We ran HSE06 hybrid DFT on the (110) surface of ordered Zr0.8Ti0.2C [I4/mmm] (6.9 Å film) and found that its density of states within about 0.2 eV of the Fermi level is 0.090 states/eV per atom. When the (001) surface of Ir8Rh2Co [C2/m] (11.6 Å film) is calculated with GGA-PBEsol, the density of states within about 0.2 eV of the Fermi level is 1.291 states/eV per atom, the spin polarisation near the Fermi level is 3.14 % and the largest spin moment on one atom is 1.077 μB. When TiTa2 [I4/mmm] is calculated with r2SCAN meta-GGA, the density of states within about 0.2 eV of the Fermi level is 1.780 states/eV per atom and the mean Fermi velocity is 3.369 10⁵ m/s. When the (100) surface of YNi2Zn4 [I4/mmm] (9.5 Å film) is calculated with HSE06 hybrid DFT, the density of states within about 0.2 eV of the Fermi level is 0.354 states/eV per atom. When the (110) surface of ScTiPd2 [P4/mmm] (8.9 Å film) is calculated with r2SCAN meta-GGA, the density of states within about 0.2 eV of the Fermi level is 0.873 states/eV per atom. When a (010)-oriented slab of Ru2Si (about 8 Å thick, with Pd for the outermost Ru) is calculated with HSE06 hybrid DFT, the density of states within about 0.2 eV of the Fermi level is 0.359 states/eV per atom. We ran r2SCAN meta-GGA on the (311) surface of L12 Ni3Ge (6.4 Å film) and found that its density of states within about 0.2 eV of the Fermi level is 1.065 states/eV per atom. We ran DFT-LDA on the (100) surface of LaScIn [P4/nmm] (9.4 Å film) (remark: doubtful: the cells may differ in a second way, such as a distortion that only some of them made, so their differences needn't come from the stated change) and found that its density of states within about 0.2 eV of the Fermi level is 1.455 states/eV per atom. When the (001) surface of Sr3Au4Cu2 [C2/m] (8.4 Å film) is calculated with optB88-vdW (remark: doubtful), the density of states within about 0.2 eV of the Fermi level is 0.364 states/eV per atom. We ran HSE06 hybrid DFT on a (10-10)-oriented slab of CoPd (about 9 Å thick ({211} on the underlying cubic axes), with Cu for the outermost Pd) and found that its density of states within about 0.2 eV of the Fermi level is 0.307 states/eV per atom, its spin polarisation near the Fermi level is -27.57 % and its largest spin moment on one atom is 2.264 μB. We ran HSEsol on the (110) surface of MgPdAuZn [F-43m] (13.3 Å film) and found that its density of states within about 0.2 eV of the Fermi level is 0.337 states/eV per atom. We ran HSE06 hybrid DFT on the (100) surface of NiBi4 [P4/nbm] (13.0 Å film) (remark: doubtful) and found that its density of states within about 0.2 eV of the Fermi level is 0.441 states/eV per atom.